compound, symmetry, system, theory, result
Cd2Au4Ca, #139, -, r²SCAN, formation energy -0.49 eV atom⁻¹
defect chalcopyrite CdAl2Se4, I-4, -, "AMSET without the carriers' screening of phonons (r²SCAN's bands fitted to HSE06's, with spin-orbit coupling)", "relative contribution of polar optical phonons to hole scattering in the pure crystal at 600 K 92 %; p-type power factor anisotropy at 600 K (AMSET, best-axis peak over worst-axis value at the same doping) 1.6; (S²σ)_max for hole doping along the highest-PF axis (AMSET, T = 600 K) 9.7 μW/(cm K²); hole conductivity σp from AMSET (10¹⁹ holes/cm³, 600 K) 4 S/cm; AMSET-calculated mobility at 600 K for a hole concentration of 10¹⁹ cm⁻³ 3 cm²/(V s)"
MoTa7, #123, -, r²SCAN+rVV10, shear elastic modulus 64 GPa; elastic modulus (E) 175 GPa
Al4CdSb4S, #8, "gap: own, wavelength: 633, pitch: 285, height: 316", "r²SCAN+rVV10, with independent particles", refractive index n of the film at 633 nm 3.72; film k at 633 nm 0.13